DFT results

a Se vacancy with added N near the interface of amorphous Al2O3 on monolayer WSe2 (1.6 Å into the monolayer WSe2 from interface 1) was studied in r2SCAN+rVV10 (remark: one site in one model; one charge is only metastable; includes a wider rearrangement of the stack; the same calculation in HSE06 missed its lab check), where its CTL (+1/0) referenced to the VBM of single-layer WSe2 equals -0.27 eV.